Computed values

1. zinc-blende gallium(III) phosphide [#216], Ga on the P site, total magnetic moment 3 μB for q = +1 and 2 μB for q = 0: HISS (remark: the spin is unsure; such barriers missed their lab check, and real ones can be far lower) Marcus capture barrier (electron capture at charge +1) 1.91 eV, classical capture barrier from the configuration-coordinate curves (hole capture at charge 0) 0.10 eV, Marcus capture barrier (hole capture at charge 0) 0.06 eV